First-principles data

Calculations on the (001) surface of Sn3Se4 (space group C2/m) (18.6 Å film) with HISS (remark: doubtful: it includes the strain energy of another functional's geometry) yield an E_surf of 0.4 J/m2.
With HSE03, we obtain for a (001)-oriented surface of orthorhombic CaZrO3 (space group Pnma) (thickness t = 11.1 Å) (remark: doubtful: it includes the strain energy of another functional's geometry) an E_surf of 1.2 J/m2.
With DFT (LDA), we obtain for the (010) surface of TaRh2 (space group Cmmm) (11.9 Å film) (remark: doubtful: it includes the strain energy of another functional's geometry) an E_surf of 3.1 J/m2.
Calculations on a (11-20)-oriented surface of ScVB4 (space group P6/mmm) (thickness t = 9.1 Å) with DFT (LDA) (remark: doubtful: it includes the strain energy of another functional's geometry) yield an E_surf of 3.8 J/m2.
Calculations on the (100) surface of Ca2Pd2Ga (space group C2/c) (4.8 Å film) with hybrid DFT (HSE06) (remark: doubtful: it includes the strain energy of another functional's geometry) yield an E_surf of 0.9 J/m2.
With DFT (LDA), we obtain for a (10-10)-oriented surface of YAlSi (space group P-62m) (thickness t = 18.1 Å) (remark: doubtful: it includes the strain energy of another functional's geometry) an E_surf of 1.4 J/m2.
With DFT (PBEsol), we obtain for a (10-10)-oriented surface of Mg3ZnAl3Ge2 (space group P-62m) (thickness t = 17.5 Å) an E_surf of 0.9 J/m2.
With HSE12, we obtain for the (100) surface of Cs2BaI4 (space group C2/m) (13.4 Å film) (remark: doubtful: it includes the strain energy of another functional's geometry) an E_surf of 0.1 J/m2.
With HSEsol, we obtain for the (311) surface of γ′-Ni3Al (space group Pm-3m) (5.3 Å film) (remark: doubtful: it includes the strain energy of another functional's geometry) an E_surf of 2.4 J/m2.
With DFT (PBEsol), we obtain for a (110)-oriented surface of Mg3Zn2Sn (space group P4/mmm) (thickness t = 11.7 Å) an E_surf of 0.7 J/m2.
Calculations on a (001)-oriented surface of Ba2MgO3 (space group C2/c) (thickness t = 6.2 Å) with DFT (PBEsol) yield an E_surf of 0.7 J/m2.
Calculations on a (100)-oriented surface of MgAgCu2 (space group I-4m2) (thickness t = 7.7 Å) with EAM (force field) yield an E_surf of 1.0 J/m2.